{"formula": "gallium aluminum arsenide (Ga5AlAs6)", "sg": "Pmm2", "xc": "DFT (PBEsol)", "effective mass of electrons [m_e]": 0.04}
{"formula": "tantalum vanadium oxide (Ta3VO10)", "sg": "Pm", "xc": "vdW-DF-cx", "remark": "doubtful", "effective mass of electrons [m_e]": 2.63}
{"formula": "InBN2", "sg": "Pmm2", "xc": "DFT-LDA", "remark": "doubtful: the gap is so narrow that the bands may be inverted", "effective mass of electrons [m_e]": 0.19}
{"formula": "CaIn2AsP", "sg": "P63mc", "xc": "PBE+D4", "remark": "doubtful: the gap is so narrow that the bands may be inverted", "effective mass of electrons [m_e]": 0.04}
{"formula": "SiGeP2O", "sg": "P21", "case": "+1.5% biaxial strain in the (010) plane", "xc": "DFT (PBEsol)", "effective mass of electrons [m_e]": 0.40}
{"formula": "barium zirconium titanium oxide (Ba3ZrTi2O9)", "sg": "Pmm2", "case": "uniaxial strain ε = -1% along [001]", "xc": "DFT (r2SCAN)", "effective mass of electrons [m_e]": 0.82}
{"formula": "Pb4SSeTe2", "sg": "Pmm2", "case": "(010) plane strained biaxially by -1.6%", "xc": "mBJ+SOC", "remark": "doubtful: the gap is so narrow that the bands may be inverted", "effective mass of electrons [m_e]": 0.07}
{"formula": "Hf3Si3N8", "sg": "P-6", "xc": "DFT (PBE)", "effective mass of electrons [m_e]": 0.43}
{"formula": "InScO3", "sg": "P63/mmc", "case": "on the lattice of InGaO3", "xc": "DFT (PBEsol)", "effective mass of electrons [m_e]": 0.32}
{"formula": "monoclinic ZrO2", "case": "(001) plane strained biaxially by +2.25%", "xc": "DFT-LDA", "effective mass of electrons [m_e]": 1.50}
{"formula": "Zn2NBr", "sg": "Pnma", "case": "(100) plane strained biaxially by -1.2%", "xc": "DFT (PBE)", "effective mass of electrons [m_e]": 0.22}
{"formula": "AgAl5S8", "sg": "F-43m", "case": "at 12 GPa", "xc": "optB88-vdW", "effective mass of electrons [m_e]": 0.29}
{"formula": "Pb5SSe4", "sg": "Immm", "xc": "DFT (r2SCAN)", "remark": "doubtful", "effective mass of electrons [m_e]": 0.16}
{"formula": "ZrSi5N8", "sg": "I-4", "xc": "GLLB-SC", "effective mass of electrons [m_e]": 0.43}
{"formula": "Sc4Se3Te3", "sg": "P2/m", "xc": "DFT (PBE)", "remark": "doubtful: the gap is so narrow that the bands may be inverted", "effective mass of electrons [m_e]": 0.37}
{"formula": "lutetium tantalum niobium oxide (Lu2TaNbO8)", "sg": "P2", "xc": "DFT (r2SCAN)", "remark": "doubtful", "effective mass of electrons [m_e]": 4.47}
{"formula": "AlN", "sg": "F-43m", "case": "+1% biaxial strain in the (111) plane", "xc": "DFT (PBE)", "effective mass of electrons [m_e]": 0.38}
{"formula": "Mo2S3Te", "case": "free-standing 2D crystal, under an in-plane biaxial strain of -1.5%", "xc": "DFT (PBEsol)", "effective mass of electrons [m_e]": 0.88}
{"formula": "magnesium mercury telluride (Mg2Hg3Te5)", "sg": "Imm2", "case": "sheared by +1.5% between the [100] and [010] axes", "xc": "DFT-LDA", "effective mass of electrons [m_e]": 0.03}
{"formula": "Zn2SeTe", "sg": "P3m1", "xc": "revPBE", "effective mass of electrons [m_e]": 0.09}
{"formula": "YScAlN3", "sg": "Imm2", "case": "at 12 GPa", "xc": "DFT (PBEsol)", "remark": "doubtful", "effective mass of electrons [m_e]": 0.26}
{"formula": "Cs2PbSnCl6", "sg": "P4/mmm", "case": "+0.75% shear strain between [110] and [001]", "xc": "DFT (PBE)", "effective mass of electrons [m_e]": 0.25}
{"formula": "Cd5S3Se2", "sg": "R3m", "case": "at 8 GPa", "xc": "vdW-DF2", "effective mass of electrons [m_e]": 0.09}
{"formula": "CsCdBr3", "sg": "P63/mmc", "xc": "PBE+D3(BJ)", "effective mass of electrons [m_e]": 0.33}
{"formula": "magnesium cadmium tin oxide (MgCdSn2O4)", "sg": "Pm", "xc": "DFT (PBE)", "effective mass of electrons [m_e]": 0.49}
{"formula": "gallium aluminum phosphide (Ga2AlP3)", "sg": "Cmc2_1", "xc": "revPBE", "remark": "doubtful", "effective mass of electrons [m_e]": 0.33}
{"formula": "gallium sulfide (GaS)", "sg": "R3m", "xc": "r2SCAN+D3(BJ)", "effective mass of electrons [m_e]": 0.43}
{"formula": "barium calcium hafnium oxide (BaCaHf2O6)", "sg": "P4/mmm", "xc": "DFT-LDA", "effective mass of electrons [m_e]": 0.46}
{"formula": "CaSO4", "sg": "F-43m", "case": "at 2 GPa", "xc": "PBEsol+D3", "effective mass of electrons [m_e]": 0.71}
{"formula": "GaAl2BN4", "sg": "Pmm2", "xc": "DFT (r2SCAN)", "effective mass of electrons [m_e]": 0.40}
{"formula": "gallium aluminum nitride (GaAl3N4)", "sg": "Cm", "case": "+1% biaxial (001) strain at constant perpendicular cell length", "xc": "DFT (r2SCAN)", "effective mass of electrons [m_e]": 0.27}
{"formula": "potassium scandium titanium oxide (KScTi2O6)", "sg": "Amm2", "xc": "DFT (r2SCAN)", "effective mass of electrons [m_e]": 3.52}